DFT results

## adlayer of OH on Al-terminated D023-ZrAl3(110), 1.47 nm² cell
RPBE//rev-vdW-DF2 results
remark: not checked against measurements; lies above a mixture of thinner and denser layers in rev-vdW-DF2
mean formation energy per adsorbate (4.1 per nm², against H2O(g) and H2(g)): -1.13 eV

## NH on Rh(100), 1.16 nm² cell
rev-vdW-DF2 results
remark: the surface itself rearranges; lies above a mixture of thinner and denser layers in rev-vdW-DF2
mean formation energy per adsorbate (10.3 per nm², against NH3(g) and H2(g)): 0.25 eV

## layer of C atoms on the Al/Cu-terminated (001) facet of η2-CuAl (lattice axes ordered b < c < a), 1.23 nm² cell
r2SCAN+rVV10//rev-vdW-DF2 results
remark: not checked against measurements
mean formation energy per adsorbate (0.8 per nm², against CH4(g) and H2(g)): 2.75 eV

## CH3O adsorbed on Al/Ru-terminated RuAl(110), 1.01 nm² cell
optB88-vdW//rev-vdW-DF2 results
remark: not checked against measurements; the surface itself rearranges; at best metastable in rev-vdW-DF2; may be far too high, as forms that rebuild the surface were set aside
mean formation energy per adsorbate (12.8 per nm², against CH4(g), H2O(g) and H2(g)): 1.28 eV

## atomic nitrogen adsorbed as a layer on Al-terminated Ni2Al3(10-11), 1.21 nm² cell
r2SCAN+rVV10//rev-vdW-DF2 results
remark: not checked against measurements
mean formation energy per adsorbate (0.8 per nm², against N2(g)): -2.39 eV
mean formation energy per adsorbate (2.5 per nm², against N2(g)): -2.32 eV
mean formation energy per adsorbate (4.1 per nm², against N2(g)): -2.22 eV
mean formation energy per adsorbate (12.4 per nm², against N2(g)): -1.52 eV

## Cp/Si-terminated Mo5Si3(110), 1.68 nm² cell
r2SCAN+rVV10//rev-vdW-DF2 results
remark: not checked against measurements
mean formation energy per adsorbate (0.6 per nm², against CH4(g) and H2(g)): 5.90 eV
mean formation energy per adsorbate (1.2 per nm², against CH4(g) and H2(g)): 5.89 eV
mean formation energy per adsorbate (1.8 per nm², against CH4(g) and H2(g)): 5.90 eV
mean formation energy per adsorbate (2.4 per nm², against CH4(g) and H2(g)): 5.95 eV
mean formation energy per adsorbate (3.0 per nm², against CH4(g) and H2(g)): 6.06 eV
mean formation energy per adsorbate (3.6 per nm², against CH4(g) and H2(g)): 6.12 eV

## adlayer of NiCp on Ni/Si-terminated NiSi(010) (axes b < a < c), 1.73 nm² cell
optB88-vdW//rev-vdW-DF2 results
remark: not checked against measurements
mean formation energy per adsorbate (0.6 per nm², against Ni(s), CH4(g) and H2(g)): 4.06 eV
mean formation energy per adsorbate (1.2 per nm², against Ni(s), CH4(g) and H2(g)): 4.33 eV
mean formation energy per adsorbate (1.7 per nm², against Ni(s), CH4(g) and H2(g)): 4.28 eV
mean formation energy per adsorbate (2.3 per nm², against Ni(s), CH4(g) and H2(g)): 4.32 eV
mean formation energy per adsorbate (2.9 per nm², against Ni(s), CH4(g) and H2(g)): 4.39 eV
mean formation energy per adsorbate (3.5 per nm², against Ni(s), CH4(g) and H2(g)): 4.51 eV